First-principles data

Compound; Space group; Theory; Magnetic moment per atom [μB/atom]
HgLa4N30Y26; Pmmm, #47; DFT-r2SCAN; 0.00
NbO5V; P4/n, #85; r2SCAN+U+rVV10; 0.00
Cs2F6GaIn; Fm-3m, #225; r2SCAN+rVV10; 0.00
Al2GeSb4Zn; P-42m, #111; r2SCAN+rVV10; 0.00
O8W2Zr; P2_1/m, #11; r2SCAN+rVV10; 0.00
Ga11KO17; P6_3/mmc, #194; DFT-r2SCAN; 0.00
AlGdO4Sr; Cmcm, #63; DFT-r2SCAN; 0.00
C2UZr; Fd-3m, #227; DFT-r2SCAN; 0.04
Al3BC; R3m; DFT-r2SCAN; 0.00
Al2SeO6; P42/mnm; DFT-HSE06; 0.00
F6GeSn; R-3, #148; DFT-r2SCAN; 0.00
As10CdCs4Sb4; C2, #5; r2SCAN+rVV10; 0.00
GaN3Ra3; P4/mmm, #123; DFT-r2SCAN; 0.00
Hf2MgN3; P-3m1, #164; DFT-r2SCAN; 0.00
Ca3CeKO13V3; P-1, #2; r2SCAN+U; 0.00
Sc5Se4Te4; P2/c, #13; r2SCAN+rVV10; 0.00
Ga6In9K2O24Tl; P-3m1, #164; DFT-r2SCAN; 0.00
Bi2In2S9Sc2; P2_1/m, #11; r2SCAN+rVV10; 0.00
CoFe2Sn; Cmcm, #63; DFT-r2SCAN; 1.85
HgO4Os; Cmmm, #65; DFT-r2SCAN; 0.00
O2Ti-II; -; r2SCAN+U+rVV10; 0.00
NbRuAs; Pnma; DFT-r2SCAN; 0.00
CaO5Sn2; Cmcm, #63; DFT-HSE06; 0.00
Al2Ge3Se2; R-3m, #166; r2SCAN+rVV10; 0.00